First-principles data

DD-PBE0 predicts that O at an interstitial site in amorphous Ga-Zn oxide (Ga:Zn = 2:1 at. ratio) (remark: a learned potential made the glass; not checked against measurements; a lower hop is often missed) has a standard deviation over sites of the lowest single-hop barrier (charge -2, the spare oxide ion moves on) of 0.40 eV. HSE06 gives F_i defect in amorphous In-Ga-Zn oxide, cation ratio In:Ga:Zn = 1:3:2 (remark: a learned potential made the glass; not checked against measurements; a lower hop is often missed; one hop doesn't show how mobile it is) a standard deviation over sites of the lowest single-hop barrier (charge -1, F moves to another place) of 0.32 eV. HSE06 predicts that substitutional F on the O site in amorphous In-Ga-O (In:Ga = 2:1) (remark: a learned potential made the glass; not checked against measurements; a lower hop is often missed; one hop doesn't show how mobile it is; the sites that gave a value needn't be typical) has a standard deviation over sites of the lowest single-hop barrier (charge +1, F moves to another place) of 0.73 eV. HISS gives an H-occupied O vacancy in amorphous In-W oxide with In:W = 5:1 (remark: a learned potential made the glass; not checked against measurements; in r2SCAN it would probably ionise first at some sites) a standard deviation over sites of the lowest single-hop barrier (charge +1, from H on metal to a hydroxyl) of 0.32 eV and a standard deviation over sites of the lowest single-hop barrier (charge +1, H moves among the metals) of 0.80 eV. DD-PBE0 gives interstitial Cl in amorphous In-Ga-Zn oxide (In:Ga:Zn = 2:3:1) (remark: a learned potential made the glass; not checked against measurements; a lower hop is often missed; one hop doesn't show how mobile it is) a standard deviation over sites of the lowest single-hop barrier (charge -1, Cl moves to another place) of 0.55 eV. r2SCAN predicts that substitutional Cl on the O site in amorphous In-Zn-O (In:Zn = 1:3) (remark: a learned potential made the glass; not checked against measurements; a lower hop is often missed; one hop doesn't show how mobile it is) has a standard deviation over sites of the lowest single-hop barrier (charge +1, Cl moves to another place) of 0.83 eV. HSE06 (relaxed in HSE06) predicts that interstitial O in amorphous InGaZnO4 of low density (5.53 g/cm³) (remark: a learned potential made the glass; not checked against measurements; it may sooner change its charge at some sites; a lower hop is often missed) has a standard deviation over sites of the lowest single-hop barrier (charge -2, the spare oxide ion moves on) of 0.35 eV. r2SCAN predicts that substitutional F on the O site in amorphous Ga-Zn-O (Ga:Zn = 1:5) (remark: a learned potential made the glass; not checked against measurements; a lower hop is often missed; one hop doesn't show how mobile it is) has a standard deviation over sites of the lowest single-hop barrier (charge +1, F moves to another place) of 0.38 eV.